Q: What does PBE give for Zr6Pd6NiSi16 in Fm-3m, #225?
A: The magnetic moment per atom is 0.00 μB per atom.

Q: What does PBE+U give for V3SbF12 in Im-3m, #229?
A: The magnetic moment per atom is 0.38 μB per atom.

Q: What does PBE+U give for Fe4B6O15 in R3, #146?
A: The magnetic moment per atom is 0.40 μB per atom.

Q: What does PBEsol give for RbNaCuBr4 in I-4m2, #119?
A: The magnetic moment per atom is 0.05 μB per atom.